DFT results

## K₂NaCl₃ in P3̄m1, ordering with P3m1 symmetry, 17% of pairs unlike
r2SCAN results
remark: doubtful: it includes the strain energy of another functional's geometry
energy relative to the P3̄m1 ordering with 33% unlike pairs: -0.045 meV/atom

## Zr₄Nb₂C₃N₃ in P3m1
TPSS results
remark: doubtful: it includes the strain energy of another functional's geometry
energy relative to the P3̄m1 ordering with 33% unlike pairs: 0.748 meV/atom